Simulation summary

chlorinated m-HfO₂(-111) slab with Cl densities of 2.3 nm⁻² (terminal) and 6.9 nm⁻² (bridging), surface Hf atom (bonded to 4 O and 3 Cl, and to F of the adsorbate; 2.0 Å below the adsorbate-free surface's top heavy atom) beside reacted HF (split into F (on Hf) and H (on Cl)), coverage 0.76 per nm²
functional: r2SCAN+rVV10
remark: other products may be lower
minimum bond distance r_min(Hf–O): 2.00 Å
d_max(Hf–O): 2.24 Å
minimum bond distance r_min(Hf–Cl): 2.57 Å
d_max(Hf–Cl): 3.05 Å
interatomic distance of the Hf-F bond (substrate to adsorbate): 2.20 Å